First-principles data

InGaZnO4 in a low-density amorphous state at 5.24 g/cm³, O atom (bonded to 1 In and 2 Zn at 1.87 to 2.00 Å), melt-quench model no. 3, without defects / LAK on r²SCAN geometries (remark: such values missed their lab check; a learned potential made the glass) / ¹⁷O quadrupolar coupling constant C_Q 4.61 MHz